Computed values

| crystal | space group | system | method | lattice constant a [Å] | lattice constant c [Å] | density [g/cm³] | mean distance to the nearest neighbour [Å] | shortest distance from F to its first shell of neighbours [Å] | longest distance from F to its first shell of neighbours [Å] | experiment |
|---|---|---|---|---|---|---|---|---|---|---|
| AgSbF6 | #148 | at a pressure of 3 GPa | GGA-PBEsol | 5.132 | 14.88 | 5.042 | 1.967 | 1.907 | 1.907 | AgSbF6 (KSbF6 type, cubic, Ia-3) at ambient pressure: density = 4.75 g/cm³ (pycnometry) |